We ran PBEsol on Si: silicon with 1 B, 1 O and 1 H added, and 2 Si removed, structure 9da378 and found that its energy referenced to the starting point is 0.53 eV. When BN: monolayer hexagonal BN with 1 C, 1 N and 1 H added, structure 55db22 is calculated with PBEsol, the energy referenced to the starting point is 0.25 eV.